First-principles data

am-HfO2 with a surface OH concentration of 6.7 per nm², surface O atom (bonded to Hf, and to Nb of the adsorbate; accepting an H bond from O; level with the adsorbate-free surface's top heavy atom) beside intact adsorbed NbCl5, coverage = 0.84/nm2 by HSE06 ΔSCF on r2SCAN+rVV10 geometries (remark: its lab check passed, but had no case like this; one small patch, and a learned potential made the glass; a bond of the surface opens) → core-level O 1s binding energy (from the vacuum level of the adsorbate-free surface, calibrated to one measured line) 535.10 eV, core-level O 1s binding-energy shift (relative to the substrate's own line) 0.75 eV